[r2SCAN meta-GGA] intermetallic V₅Ni (Cmmm), at p = 6 GPa: min. optical phonon freq. at Γ (imag. as negative) = 148.5 cm-1
[r2SCAN+D3(BJ)] BrI₂Lu (P2₁/m), lattice fixed to that of LaBrI₂: min. optical phonon freq. at Γ (imag. as negative) = 23.54 cm-1, mean high-frequency relative permittivity = 4.818, direction-averaged n(0) = 2.195
[r2SCAN meta-GGA] niobium gallium carbide MAX phase, under biaxial strain of -1.5% in the (0001) plane: min. optical phonon freq. at Γ (imag. as negative) = 82.79 cm-1
[PET-OMat-S (machine-learned potential)] Au₄Ba₂InMgZn₄ (C2/m): min. optical phonon freq. at Γ (imag. as negative) = 40.49 cm-1
[PET-OMAD-S (machine-learned potential)] intermetallic La₂PdCu (Amm2) (remark: doubtful: it relaxed to a cell whose proportions differ from the given one's by over 8%): min. optical phonon freq. at Γ (imag. as negative) = 82.06 cm-1
[DFT-LDA] Mg₃SnO (magnesium tin oxide) (Pm-3m): min. optical phonon freq. at Γ (imag. as negative) = 161.2 cm-1
[DFT (PBEsol)] AsLaRu₂Si (I4mm): min. optical phonon freq. at Γ (imag. as negative) = 118.6 cm-1
[DFT (PBEsol)] rock-salt yttrium(III) nitride (Fm-3m), under biaxial strain of +0.5% in the (001) plane: min. optical phonon freq. at Γ (imag. as negative) = 169.5 cm-1
[EAM (force field)] Pt2Cu3 (C2/m): min. optical phonon freq. at Γ (imag. as negative) = 99.07 cm-1
[DFT (PBEsol)] ordered Zn₀.₅Hg₀.₅S (Pmn2₁), under biaxial strain of +0.75% in the (001) plane: min. optical phonon freq. at Γ (imag. as negative) = 17.08 cm-1
[HSE06+D3(BJ)] SSeZr (P-3m1): min. optical phonon freq. at Γ (imag. as negative) = 34.82 cm-1
[BEEF-vdW] AgTaCl₆ (silver tantalum chloride) (R-3), under biaxial strain of +0.75% in the (0001) plane: min. optical phonon freq. at Γ (imag. as negative) = 27.24 cm-1
[r2SCAN meta-GGA] intermetallic WRu₂Ni (P4/mmm): min. optical phonon freq. at Γ (imag. as negative) = 113.8 cm-1
[DFT (PBEsol)] TiTaAuC (titanium tantalum gold carbide) (R3m): min. optical phonon freq. at Γ (imag. as negative) = 83.90 cm-1
[MACE-MPA-0+D3(BJ) (machine-learned potential)] C4N6 (Cmce), at 6 GPa (remark: doubtful: it relaxed to a cell whose proportions differ from the given one's by over 8%): min. optical phonon freq. at Γ (imag. as negative) = -51.89 cm-1
[HSE06 hybrid DFT] MnGeN₂ (manganese germanium nitride) (P6₃/mmc), lattice fixed to that of CoGeN₂ (remark: doubtful): min. optical phonon freq. at Γ (imag. as negative) = 34.32 cm-1